Calculations on C4H6DyFO6(001) in C2/m (terminated by a half-occupied layer of F, with 2 H beneath) with r²SCAN+rVV10 (remark: 4f levels left out) yield a calculated energy gap at the surface of 5.27 eV. With r²SCAN+rVV10, we obtain for the (100) surface of NaBC6H3F5 in P21 (ending in HF over F) a calculated energy gap at the surface of 4.00 eV. With r2SCAN meta-GGA, we obtain for the (001) surface of MgCdZn2O4 in I-42m (ending in half a plane of Zn over 2 O) a calculated energy gap at the surface of 1.33 eV. With r2SCAN meta-GGA, we obtain for Nb4O5(100) in P42/nmc (NbO2-terminated, with Nb2O beneath) a calculated energy gap at the surface of 0.00 eV.